Calculated properties

GGA-PBEsol run on Ba₂Br₃I₃Pb [P6̄2m, hexagonal] finished: elastic stiffness c33 = 42.41 GPa, elastic stiffness c44 = 19.49 GPa, highest Gamma-point phonon wavenumber of the calculated cell = 127.5 1/cm, Poisson's ratio (Voigt–Reuss–Hill average) = 0.296, aggregate compressional wave velocity VP = 2.971 km s⁻¹, transverse sound velocity vt of the polycrystalline aggregate = 1.599 km s⁻¹
LDA run on AuBaGeIn₂ [I4mm, tetragonal] finished: elastic stiffness c33 = 101.7 GPa, elastic stiffness c44 = 36.38 GPa, Poisson's ratio (Voigt–Reuss–Hill average) = 0.315, aggregate compressional wave velocity VP = 3.420 km s⁻¹, transverse sound velocity vt of the polycrystalline aggregate = 1.778 km s⁻¹, ΘD (elastic) = 204.4 K
GGA-PBEsol run on AgMgSc₄ [P4/mmm, tetragonal] finished: elastic stiffness c33 = 71.06 GPa, elastic stiffness c44 = 48.11 GPa, Poisson's ratio (Voigt–Reuss–Hill average) = 0.317, aggregate compressional wave velocity VP = 4.850 km s⁻¹, transverse sound velocity vt of the polycrystalline aggregate = 2.510 km s⁻¹, ΘD (elastic) = 297.8 K
AM05 run on Mg₂S₃SeZn₂ [P4/mmm, tetragonal] finished: elastic stiffness c33 = 159.6 GPa, elastic stiffness c44 = 47.71 GPa, Poisson's ratio (Voigt–Reuss–Hill average) = 0.232, aggregate compressional wave velocity VP = 5.960 km s⁻¹, transverse sound velocity vt of the polycrystalline aggregate = 3.523 km s⁻¹, ΘD (elastic) = 445.4 K
GGA-PBEsol run on InIrO₄ [I4₁md, tetragonal] finished: elastic stiffness c33 = 395.1 GPa, elastic stiffness c44 = 76.61 GPa, Poisson's ratio (Voigt–Reuss–Hill average) = 0.383, aggregate compressional wave velocity VP = 5.657 km s⁻¹, transverse sound velocity vt of the polycrystalline aggregate = 2.462 km s⁻¹, ΘD (elastic) = 364.2 K
rVV10 run on NbSeTi [P4/nmm, tetragonal] finished: elastic stiffness c33 = 62.19 GPa, elastic stiffness c44 = 22.02 GPa, Poisson's ratio (Voigt–Reuss–Hill average) = 0.254
r²SCAN run on Au₃RbSi [R3m, rhombohedral] finished: elastic stiffness c33 = 69.62 GPa, elastic stiffness c44 = 17.93 GPa, Poisson's ratio (Voigt–Reuss–Hill average) = 0.355, aggregate compressional wave velocity VP = 3.072 km s⁻¹, transverse sound velocity vt of the polycrystalline aggregate = 1.457 km s⁻¹, ΘD (elastic) = 170.6 K
GGA-PBEsol run on Au₃BiMg₄ [R3̄m, rhombohedral] finished: elastic stiffness c33 = 68.92 GPa, elastic stiffness c44 = 16.03 GPa, Poisson's ratio (Voigt–Reuss–Hill average) = 0.374